## chromatite (CaCrO4)
r²SCAN+U, of the electrons alone, at long wavelengths results
Δn: 0.104
index of refraction: 1.848

## rhombohedral CdInSbTe in R3m
HSEsol, of the electrons alone, at long wavelengths results
Δn: 0.104
index of refraction: 3.189

## anti-Ruddlesden–Popper Ca4As2O in I4/mmm
r²SCANh, of the electrons alone, at long wavelengths results
Δn: 0.077
index of refraction: 2.564

## trigonal BaSr2O3 in P-3m1
r²SCANh, of the electrons alone, at long wavelengths results
Δn: 0.002
index of refraction: 1.879

## orthorhombic K2Ga4O7 in C2221
PBE0, of the electrons alone, at long wavelengths results
Δn: 0.031
index of refraction: 1.687

## orthorhombic Sr2La2O5 in Cmcm
HSE06, of the electrons alone, at long wavelengths results
Δn: 0.070
index of refraction: 1.912

## cubic LaAlO3
r²SCAN, of the electrons alone, at long wavelengths results
Δn: 0.000
index of refraction: 2.110
lab value: LaAlO3 (R-3c): refractive index 2 (single crystal, at 611 nm)

## monoclinic La3In5O12 in Pm
r²SCANh, of the electrons alone, at long wavelengths results
Δn: 0.024
index of refraction: 2.077

## stannite Cu2ZnSiTe4
r²SCAN, of the electrons alone, at long wavelengths results
Δn: 0.141
index of refraction: 3.346

## orthorhombic TlVO3 in Pbcm
HSE06, of the electrons alone, at long wavelengths results
Δn: 0.032
index of refraction: 1.945

## monoclinic Gd2ZrO5 in C2/c
HSE06, on the structure from r²SCAN, of the electrons alone, at long wavelengths results
Δn: 0.064
index of refraction: 2.017

## rhombohedral V3MoO6 in R3
HSE06, on the structure from r²SCAN+U, of the electrons alone, at long wavelengths results
Δn: 0.139
index of refraction: 2.557

## monoclinic Y2ScN3 in C2/m
B3LYP, of the electrons alone, at long wavelengths results
Δn: 0.012
index of refraction: 2.824

## forsterite (Mg2SiO4) in Pnma
r²SCANh, of the electrons alone, at long wavelengths results
Δn: 0.030
index of refraction: 1.635
lab value: size of the birefringence 0.035 (forsterite, at 589 nm, gamma minus alpha), refractive index 1.65 (orthorhombic, at 589 nm)

## rhombohedral La3O3Se in R-3
r²SCAN, of the electrons alone, at long wavelengths results
Δn: 0.175
index of refraction: 2.901

## monoclinic SrMg3GeN4 in Cm
r²SCANh, of the electrons alone, at long wavelengths results
Δn: 0.031
index of refraction: 2.225

## rhombohedral NaOCN in R3m
HSE06+D3, of the electrons alone, at long wavelengths results
Δn: 0.246
index of refraction: 1.459
lab value: refractive index 1.389 (F5_1 type, at 589 nm, in the basal plane)

## chalcopyrite CuGaTe2 in I-42d
HSE06+D3, of the electrons alone, at long wavelengths results
Δn: 0.010
index of refraction: 3.069
lab value: refractive index 3.3 (chalcopyrite)